{"formula": "Zn2Sn2NAs3", "sg": "P1", "xc": "PET-OMat-S (machine-learned potential)", "average volume per atom [A^3/atom]": 22.5}
{"formula": "ordered TaPd9In0.5Ga1.5", "sg": "I4/mmm", "xc": "MACE-MPA-0 (machine-learned potential)", "average volume per atom [A^3/atom]": 15.6}